Formula	Space group	System	Functional	Result
Bi2Sn2Te5	#164	-	HSE06+D3	lattice thermal conductivity along a at 300 K by the Boltzmann equation in HSE06 2.21 W/(m K); lattice thermal conductivity along b at 300 K by the Boltzmann equation in HSE06 2.21 W/(m K); lattice thermal conductivity along c at 300 K by the Boltzmann equation in HSE06 1.52 W/(m K); share of the heat-carrying phonons' scattering that is by four-phonon collisions at 300 K by the Boltzmann equation in HSE06 10.1 %; lattice thermal conductivity in its best direction at 300 K by the Boltzmann equation in HSE06 2.21 W/(m K); free path beyond which half of the heat is carried at 300 K by the Boltzmann equation in HSE06 15.5 nm
AsCaLi	#62	-	DD-RSH-CAM with spin-orbit coupling	computed excess of the least direct gap over the band gap by DD-RSH-CAM 0.00 eV
TiV3O9	Cc	-	HSE06, on the structure from r²SCAN+U	electronic permittivity 4.65
GaLa5Te4	#87	-	r²SCAN+rVV10	volume 33.4 Å³/atom
Ba2SnIrO6	Fm-3m	-	r2SCAN	density 8.33 g/cm³; energy above competing phases 77 meV/atom; cohesive energy 5.22 eV/atom; states at Fermi level 0.38 per eV per atom
InO4Pd2	#88	-	r2SCAN	free path beyond which half of the heat is carried at 300 K by the Boltzmann equation in r2SCAN 17.9 nm; share of the heat-carrying phonons' scattering that is by four-phonon collisions at 300 K by the Boltzmann equation in r2SCAN 12.6 %
TiSb12O20	I23	-	HSE06	computed band gap 3.41 eV
AuCa3	#62	-	r²SCAN, with independent particles	film's extinction coefficient k at 248 nm 1.00; film's refractive index n at 248 nm 1.70
Ag2CdGa2Se8Zn3	#1	-	Boltzmann equation in the hybrid HSE06	share of the lattice thermal conductivity that is tunnelling between modes at 300 K by the Boltzmann equation in HSE06 5.08 %; ratio of the lattice thermal conductivity in HSE06 at 300 K in the best direction to that in the worst 1.14; lattice thermal conductivity in HSE06 at 300 K in the worst direction 2.47 W/(m K); mean width of the phonons, as a share of their frequency, in HSE06 at 300 K 2.2 %; mean lattice thermal conductivity at 300 K by the Boltzmann equation in HSE06 2.62 W/(m K)
BeRu2Ta	#225	-	Eliashberg theory (on r²SCAN's linear response, with PBEsol's spin-orbit correction)	Sommerfeld coefficient γ in r2SCAN, with any correction for spin-orbit coupling 12.59 mJ/(mol K²); superconducting temperature by anisotropic Eliashberg theory in r2SCAN, with any correction for spin-orbit coupling 2.6 K; electron-phonon coupling λ in r2SCAN, with any correction for spin-orbit coupling 0.54; superconducting temperature by isotropic Eliashberg theory in r2SCAN, with any correction for spin-orbit coupling 2.0 K; London penetration depth without defects in r2SCAN, with any correction for spin-orbit coupling 48 nm; coherence length without defects in r2SCAN, with any correction for spin-orbit coupling 175 nm
full-Heusler MnNi2Sb	-	-	PBEsol	energy of formation -0.08 eV/atom
AlHf4P	#97	(211) facet	r2SCAN	surface energy 2.09 J/m2
AlCu2InS4	#121	-	r2SCAN	net moment 0.00 μB/atom
Cu2Se2SiTe2Zn	#5	-	HSE06	static permittivity 10.2
MAB phase manganese aluminum boride	-	-	r²SCAN, Reuss's bound at 300 K	Reuss bulk modulus at 300 K by r2SCAN 121.7 GPa
Cd2MgO3	#36	-	AMSET (r²SCAN's bands fitted to HSE06's, with spin-orbit coupling)	share of polar phonons in the pure crystal's scattering of holes at 300 K 57 %; ratio of the best axis's peak power factor with holes at 300 K by AMSET to the worst axis's at that doping 1.3; peak power factor with holes at 300 K by AMSET along the best axis 17.1 μW/(cm K²); conductivity with 10¹⁹ holes per cm³ at 300 K by AMSET 7 S/cm; mobility with 10¹⁹ holes per cm³ at 300 K by AMSET 4 cm²/(V s)